{"compound": "CaCoSi2O6", "space_group": "No. 15", "system": "-1% uniaxial strain along [010]", "method": "MACE-MPA-0 (machine-learned potential)", "total energy per atom referenced to zero strain [meV per atom]": 0.410, "σ (uniaxial, tension positive) [GPa]": -1.125}
{"compound": "IrGe", "space_group": "No. 62", "system": "+0.5% biaxial strain in the (001) plane", "method": "PET-OMat-S (machine-learned potential)", "total energy per atom referenced to zero strain [meV per atom]": 0.679, "average in-plane stress (tensile positive) [GPa]": 1.346}
{"compound": "Ba3Ag2", "space_group": "No. 148", "system": "-1% uniaxial strain along [11-20]", "method": "MACE-MPA-0 (machine-learned potential)", "total energy per atom referenced to zero strain [meV per atom]": 0.216, "σ (uniaxial, tension positive) [GPa]": -0.167}
{"compound": "TlGaSeTe", "space_group": "P-6m2", "system": "+3% biaxial strain in the (0001) plane", "method": "PBE+D3(BJ)", "total energy per atom referenced to zero strain [meV per atom]": 10.74, "average in-plane stress (tensile positive) [GPa]": 1.852}
{"compound": "W2Mo2SeTe7", "space_group": "No. 6", "system": "-1% uniaxial strain along [010]", "method": "rev-vdW-DF2", "total energy per atom referenced to zero strain [meV per atom]": 1.051, "σ (uniaxial, tension positive) [GPa]": -1.325}
{"compound": "Ni3Cu4", "space_group": "C2/m", "system": "+1% uniaxial strain along [010]", "method": "MEAM (force field)", "total energy per atom referenced to zero strain [meV per atom]": 0.633, "σ (uniaxial, tension positive) [GPa]": 1.738}
{"compound": "Fe3RhN", "space_group": "No. 221", "system": "-1.6% biaxial strain in the (111) plane", "method": "MACE-MPA-0 (machine-learned potential)", "total energy per atom referenced to zero strain [meV per atom]": 5.412, "average in-plane stress (tensile positive) [GPa]": -4.872}
{"compound": "defect chalcopyrite HgGa2Se4", "space_group": "I-4", "system": "-3% biaxial strain in the (110) plane", "method": "PET-MAD-S 1.6 (machine-learned potential)", "total energy per atom referenced to zero strain [meV per atom]": 11.61, "average in-plane stress (tensile positive) [GPa]": -2.440}
{"compound": "K2TaNbO6", "space_group": "No. 225", "system": "-2.4% biaxial strain in the (001) plane", "method": "PBE", "total energy per atom referenced to zero strain [meV per atom]": 22.98, "average in-plane stress (tensile positive) [GPa]": -12.24}
{"compound": "Ni6GeSi5", "space_group": "No. 25", "system": "-3.6% biaxial strain in the (001) plane, other dimensions held", "method": "PBEsol", "remark": "doubtful", "total energy per atom referenced to zero strain [meV per atom]": 41.13}
{"compound": "Si2CGe", "space_group": "No. 115", "system": "-1% uniaxial strain along [110]", "method": "PBEsol", "total energy per atom referenced to zero strain [meV per atom]": 0.862, "σ (uniaxial, tension positive) [GPa]": -1.520}
{"compound": "LaLuO3", "space_group": "Pnma", "system": "+1.5% uniaxial strain along [010]", "method": "PBE", "total energy per atom referenced to zero strain [meV per atom]": 1.425, "σ (uniaxial, tension positive) [GPa]": 2.200}
{"compound": "AlBAs2", "space_group": "R3m", "system": "+3% uniaxial strain along [0001]", "method": "LDA", "total energy per atom referenced to zero strain [meV per atom]": 10.53, "σ (uniaxial, tension positive) [GPa]": 6.248}
{"compound": "InGaAsSb", "space_group": "Pmm2", "system": "-0.8% biaxial strain in the (100) plane", "method": "PBE", "total energy per atom referenced to zero strain [meV per atom]": 1.256, "average in-plane stress (tensile positive) [GPa]": -0.836}
{"compound": "Li2HOCl", "space_group": "No. 62", "system": "+1.2% biaxial strain in the (001) plane", "method": "PET-OMAD-S (machine-learned potential)", "total energy per atom referenced to zero strain [meV per atom]": 0.505, "average in-plane stress (tensile positive) [GPa]": 0.414}
{"compound": "cubic Ag2O", "space_group": "No. 224", "system": "-1.5% biaxial strain in the (001) plane", "method": "PBEsol", "total energy per atom referenced to zero strain [meV per atom]": 0.103, "average in-plane stress (tensile positive) [GPa]": -0.076}
{"compound": "Al5PAs4", "space_group": "I-4", "system": "-4.5% biaxial strain in the (001) plane", "method": "GFN1-xTB (tight binding)", "total energy per atom referenced to zero strain [meV per atom]": 26.52, "average in-plane stress (tensile positive) [GPa]": -4.696}
{"compound": "In2Ga3AlN6", "space_group": "No. 8", "system": "-3% biaxial strain in the (001) plane", "method": "SevenNet-l3i5 (machine-learned potential)", "total energy per atom referenced to zero strain [meV per atom]": 20.22, "average in-plane stress (tensile positive) [GPa]": -8.622}
{"compound": "CoVO4", "space_group": "No. 65", "system": "-1% biaxial strain in the (100) plane", "method": "MACE-MPA-0 (machine-learned potential)", "total energy per atom referenced to zero strain [meV per atom]": 1.826, "average in-plane stress (tensile positive) [GPa]": -2.841}
{"compound": "Co2NiCu", "space_group": "Imm2", "system": "+3.6% shear strain between [100] and [010]", "method": "EAM (force field)", "total energy per atom referenced to zero strain [meV per atom]": 2.533, "shearing stress [GPa]": 1.975}
{"compound": "ZrSnAs2I2", "space_group": "No. 10", "system": "+3% biaxial strain in the (100) plane", "method": "PBE+D3(BJ)", "remark": "doubtful", "total energy per atom referenced to zero strain [meV per atom]": 4.905}
{"compound": "Sr3ZrSn2O9", "space_group": "No. 65", "system": "+2% biaxial strain in the (010) plane", "method": "rigid-ion Morse (force field)", "total energy per atom referenced to zero strain [meV per atom]": 10.36, "average in-plane stress (tensile positive) [GPa]": 5.833}
{"compound": "Ta4WC5", "space_group": "I4/m", "system": "+1.5% uniaxial strain along [001]", "method": "PBE", "remark": "doubtful", "total energy per atom referenced to zero strain [meV per atom]": 3.727}
{"compound": "InGaAlP3", "space_group": "No. 156", "system": "+3% biaxial strain in the (0001) plane, other dimensions held", "method": "r2SCAN", "total energy per atom referenced to zero strain [meV per atom]": 22.88, "average in-plane stress (tensile positive) [GPa]": 5.165}